At the r²SCAN+rVV10 level, a periodic stack of TiO₂ and ZrO₂ (110) layers sharing one rutile lattice (1 and 1 cation planes in turn, stress-free, space group Pc, the ideal rutile cell's axes a ≤ b) (remark: not checked against measurements; undoped rutile TiO2 comes out much too soft) shows a mean polar displacement of Ti along a of 0.135 Å, a mean polar displacement of Ti along b of 0.135 Å and a mean polar displacement of Ti along c of 0.067 Å. At the r²SCAN+rVV10 level, anatase-phase TiO₂ in which tin replaces 3 of the titanium atoms in 8 formula units (single SQS, zero stress, space group P2, ideal anatase axes with a ≤ b) (remark: not checked against measurements; includes local shifts around the defects) shows a mean polar displacement of Ti along a of 0.002 Å, a mean polar displacement of Ti along b of 0.002 Å, a mean polar displacement of Ti along c of 0.000 Å and an ionic polarization from formal charges of 0.2 μC/cm². At the DFT-LDA level, anatase TiO₂ co-doped with 1 Pb and 2 Ta on Ti sites per 8 formula units (most stable of the configurations tested, unstressed, P2 space group, axes in the ideal anatase setting with a ≤ b) (remark: not checked against measurements; functionals disagree on how polar it is; one mode may be slightly unstable; includes local shifts around the defects) shows a mean polar displacement of Ti along a of 0.000 Å, a mean polar displacement of Ti along b of 0.000 Å, a mean polar displacement of Ti along c of 0.000 Å and an ionic polarization from formal charges of 0.7 μC/cm². At the DFT-LDA level, rutile-structured TiO₂ with 2 aluminum substituted for titanium and 1 missing oxygen atom per 16 formula units ((101) epilayer, +1% biaxial strain, most stable atomic arrangement identified, sp. gr. P1, crystallographic axes of ideal rutile) (remark: not checked against measurements; the rutile cell can't hold a distortion that may lower it; for one orientation of the dopants; undoped rutile TiO2 comes out much too soft; includes local shifts around the defects) shows a mean polar displacement of Ti along a of 0.034 Å, a mean polar displacement of Ti along b of 0.035 Å and a mean polar displacement of Ti along c of 0.007 Å. At the r²SCAN+rVV10 level, rutile TiO2 with 2 Pb for Ti and 2 O vacancies in 8 formula units (lowest arrangement found, stress-free, space group Cm, the ideal rutile cell's axes a ≤ b) (remark: not checked against measurements; the rutile cell is probably only metastable; the rutile cell is partly reconstructed; undoped rutile TiO2 comes out much too soft; includes local shifts around the defects) shows a mean polar displacement of Ti along a of 0.018 Å, a mean polar displacement of Ti along b of 0.018 Å and a mean polar displacement of Ti along c of 0.096 Å. At the DFT-LDA level, a (111) superlattice composed of the perovskites SrTiO₃ and BaTiO₃ (1/1 cation-layer stacking, stress-free, R3m symmetry, a_pc ≤ b_pc ≤ c_pc) (remark: not checked against measurements; omits the quantum motion that keeps real SrTiO3 non-polar) shows a mean polar displacement of Ti along a of 0.050 Å, a mean polar displacement of Ti along b of 0.050 Å and a mean polar displacement of Ti along c of 0.050 Å. At the r²SCAN+rVV10 level, a periodic stack of TiO₂ and GeO₂ (001) layers sharing one rutile lattice (3/1 cation-layer stacking, stress-free Amm2 structure, axes of the ideal rutile cell, a ≤ b) (remark: not checked against measurements; undoped rutile TiO2 comes out much too soft) shows a mean polar displacement of Ti along a of 0.062 Å, a mean polar displacement of Ti along b of 0.062 Å and a mean polar displacement of Ti along c of 0.000 Å. According to r²SCAN+rVV10, anatase TiO₂ co-doped with 1 Sc and 1 V on Ti sites per 16 formula units (most stable of the configurations tested, unstressed, P1 space group, axes in the ideal anatase setting with a ≤ b) (remark: not checked against measurements; includes local shifts around the defects) has a mean polar displacement of Ti along a of 0.007 Å, a mean polar displacement of Ti along b of 0.003 Å and a mean polar displacement of Ti along c of 0.001 Å. According to r²SCAN+rVV10, TiO₂ in the rutile structure with Hf occupying 3 of the Ti sites in 8 formula units (single SQS, zero stress, space group Imm2, ideal rutile axes with a ≤ b) (remark: not checked against measurements; undoped rutile TiO2 comes out much too soft; includes local shifts around the defects) has a mean polar displacement of Ti along a of 0.087 Å, a mean polar displacement of Ti along b of 0.087 Å and a mean polar displacement of Ti along c of 0.000 Å. At the DFT-LDA level, rutile-structured TiO₂ with 2 yttrium substituted for titanium and 1 missing oxygen atom per 8 formula units (most stable configuration found, (101)-oriented film pseudomorphic on IrO₂, P1 symmetry, axes of the ideal rutile cell) (remark: not checked against measurements; the rutile cell is partly reconstructed; undoped rutile TiO2 comes out much too soft; includes local shifts around the defects) shows a mean polar displacement of Ti along a of 0.078 Å, a mean polar displacement of Ti along b of 0.134 Å and a mean polar displacement of Ti along c of 0.034 Å. At the DFT (PBEsol) level, rutile-structured TiO₂ with 1 beryllium substituted for titanium and 1 missing oxygen atom per 8 formula units (lowest-energy configuration found, relaxed to zero stress, space group P1, parent rutile axes with a ≤ b) (remark: not checked against measurements; undoped rutile TiO2 comes out much too soft; includes local shifts around the defects) shows a mean polar displacement of Ti along a of 0.006 Å, a mean polar displacement of Ti along b of 0.012 Å and a mean polar displacement of Ti along c of 0.104 Å. At the r²SCAN+rVV10 level, In-doped anatase TiO₂ with 2 In substituting for Ti and 1 oxygen vacancy per 24 formula units (most stable configuration found, fully relaxed cell, orthorhombic Pmm2, parent anatase axes with a ≤ b) (remark: not checked against measurements; includes local shifts around the defects) shows a mean polar displacement of Ti along a of 0.000 Å, a mean polar displacement of Ti along b of 0.000 Å, a mean polar displacement of Ti along c of 0.009 Å and an ionic polarization from formal charges of 1.3 μC/cm². According to DFT (PBEsol), SrTiO₃ perovskite with 2 Ta on Ti sites and 1 strontium vacancy per 8 f.u. (lowest-energy configuration found, zero stress, space group P2, pseudocubic axes with a ≤ b ≤ c) (remark: not checked against measurements; omits the quantum motion that keeps real SrTiO3 non-polar; includes local shifts around the defects) has a mean polar displacement of Ti along a of 0.000 Å, a mean polar displacement of Ti along b of 0.000 Å and a mean polar displacement of Ti along c of 0.105 Å. According to DFT-LDA, a rutile cell of 8 TiO₂ formula units with 1 Ti replaced with Al and 1 H inserted interstitially ((001) film, -2% biaxial misfit strain, most stable of the configurations tested, P1 phase, ideal rutile frame with a ≤ b) (remark: not checked against measurements; undoped rutile TiO2 comes out much too soft; includes local shifts around the defects) has a mean polar displacement of Ti along a of 0.024 Å, a mean polar displacement of Ti along b of 0.013 Å, a mean polar displacement of Ti along c of 0.039 Å and an ionic polarization from formal charges of 7.4 μC/cm². At the r²SCAN+rVV10 level, a (111) superlattice of perovskite SrTiO3 and LaAlO3 (2 and 2 cation planes in turn, stress-free, space group R3, pseudocubic axes a ≤ b ≤ c) (remark: not checked against measurements; functionals give different space groups; omits the quantum motion that keeps real SrTiO3 non-polar) shows a mean polar displacement of Ti along a of 0.032 Å, a mean polar displacement of Ti along b of 0.032 Å and a mean polar displacement of Ti along c of 0.032 Å. According to r²SCAN+rVV10, rutile-structured TiO₂ with 1 magnesium substituted for titanium and 1 missing oxygen atom per 8 formula units (most stable configuration found, (101)-oriented film pseudomorphic on IrO₂, P1 symmetry, axes of the ideal rutile cell) (remark: not checked against measurements; for one orientation of the dopants; undoped rutile TiO2 comes out much too soft; includes local shifts around the defects) has a mean polar displacement of Ti along a of 0.000 Å, a mean polar displacement of Ti along b of 0.002 Å, a mean polar displacement of Ti along c of 0.089 Å and an ionic polarization from formal charges of 14.5 μC/cm². According to DFT (PBEsol), rutile TiO2 with 2 Sc for Ti and 1 O vacancy in 8 formula units (lowest arrangement found, (110) film clamped to the lattice of RuO2, space group Imm2, the ideal rutile cell's axes a ≤ b) (remark: not checked against measurements; for one orientation of the dopants; undoped rutile TiO2 comes out much too soft; includes local shifts around the defects) has a mean polar displacement of Ti along a of 0.079 Å, a mean polar displacement of Ti along b of 0.079 Å, a mean polar displacement of Ti along c of 0.000 Å and an ionic polarization from formal charges of 12.9 μC/cm². At the DFT-LDA level, CaTiO₃ perovskite with 2 La on Ca sites and 1 calcium vacancy per 8 f.u. (lowest arrangement found, stress-free, space group Pmm2, pseudocubic axes a ≤ b ≤ c) (remark: not checked against measurements; the perovskite cell's tilts and polarity may come from its cation order; includes local shifts around the defects) shows a mean polar displacement of Ti along a of 0.000 Å, a mean polar displacement of Ti along b of 0.000 Å and a mean polar displacement of Ti along c of 0.127 Å. At the DFT-LDA level, anatase TiO2 with 1 Ta for Ti and 1 N for O in 16 formula units (lowest arrangement found, stress-free, space group Pm, the ideal anatase cell's axes a ≤ b) (remark: not checked against measurements; includes local shifts around the defects) shows a mean polar displacement of Ti along a of 0.000 Å, a mean polar displacement of Ti along b of 0.001 Å, a mean polar displacement of Ti along c of 0.012 Å and an ionic polarization from formal charges of 2.0 μC/cm². According to DFT-LDA, SrTiO₃ perovskite with 2 Er on Ti sites and 1 oxygen vacancy per 4 f.u. (Pm-symmetry configuration, lowest in energy of those found, stress σ = 0, pseudocubic directions with c ≥ b ≥ a) (remark: not checked against measurements; omits the quantum motion that keeps real SrTiO3 non-polar; includes local shifts around the defects) has a mean polar displacement of Ti along a of 0.029 Å, a mean polar displacement of Ti along b of 0.057 Å, a mean polar displacement of Ti along c of 0.000 Å and an ionic polarization from formal charges of 2.5 μC/cm². At the r²SCAN+rVV10 level, rutile-structured TiO₂ with 2 aluminum substituted for titanium and 1 missing oxygen atom per 8 formula units (most stable configuration found, (001)-oriented film, -1% in-plane biaxial strain, Cm symmetry, axes of the ideal rutile cell, a ≤ b) (remark: not checked against measurements; undoped rutile TiO2 comes out much too soft; includes local shifts around the defects) shows a mean polar displacement of Ti along a of 0.033 Å, a mean polar displacement of Ti along b of 0.033 Å, a mean polar displacement of Ti along c of 0.044 Å and an ionic polarization from formal charges of 11.5 μC/cm². At the DFT (PBEsol) level, rutile TiO2 with 2 Ga for Ti and 1 O vacancy in 8 formula units (lowest arrangement found, (110) film clamped to the lattice of IrO2, space group P1, the ideal rutile cell's axes a ≤ b) (remark: not checked against measurements; for one orientation of the dopants; undoped rutile TiO2 comes out much too soft; includes local shifts around the defects) shows a mean polar displacement of Ti along a of 0.117 Å, a mean polar displacement of Ti along b of 0.054 Å and a mean polar displacement of Ti along c of 0.092 Å. At the r²SCAN+rVV10 level, perovskite SrTiO₃ with 6 Sr replaced by La and 6 Ti by Al in a supercell of 8 formula units (one quasi-random cell, stress-free, space group Ama2, pseudocubic axes a ≤ b ≤ c) (remark: not checked against measurements; omits the quantum motion that keeps real SrTiO3 non-polar; includes local shifts around the defects) shows a mean polar displacement of Ti along a of 0.000 Å, a mean polar displacement of Ti along b of 0.030 Å, a mean polar displacement of Ti along c of 0.030 Å and an ionic polarization from formal charges of 0.2 μC/cm². At the DFT (PBEsol) level, (In, Mo) co-doped rutile TiO₂ with 2 In and 1 Mo on Ti sites in 8 formula units (lowest-energy ordering found, stress-free Imm2 structure, ideal rutile setting with a ≤ b) (remark: not checked against measurements; undoped rutile TiO2 comes out much too soft; includes local shifts around the defects) shows a mean polar displacement of Ti along a of 0.052 Å, a mean polar displacement of Ti along b of 0.052 Å and a mean polar displacement of Ti along c of 0.000 Å.